Simulation summary

According to HSEsol, Ti2Pt2NiCuAl2 (space group P-4m2, tetragonal) has a bulk modulus of 197 GPa.
At the PBEsol level, KNaPH (space group P3m1) shows a bulk modulus of 19 GPa.
At the PET-OMAD-S (machine-learned potential) level, Sc4Pt4Bi3Sb (space group P-43m) shows a bulk modulus of 107 GPa.
At the PBEsol level, Cu8SnSi (space group P4/m, tetragonal) shows a bulk modulus of 151 GPa.
According to PBEsol, WRuRhPt (space group Pmmm, orthorhombic) has a bulk modulus of 331 GPa.
According to SOGGA, MgZrGa2 (space group P4/mmm) has a bulk modulus of 96 GPa.
According to HSE06, Ta3MoN4 (space group P-6m2) has a bulk modulus of 374 GPa.
At the PBEsol level, MgTlSb (space group P4/nmm, tetragonal) shows a bulk modulus of 34 GPa.
According to PBEsol, NaRhSe2 (space group R-3m, rhombohedral) has a bulk modulus of 58 GPa.
According to PET-OMat-S (machine-learned potential), BaHfAs2 (space group P63/mmc) has a bulk modulus of 64 GPa.
At the rVV10 level, HfZrSnSe6 (space group P312, trigonal) shows a bulk modulus of 35 GPa.
At the PBEsol level, Bi2OTe2 (space group Cmc2_1, orthorhombic) shows a bulk modulus of 35 GPa.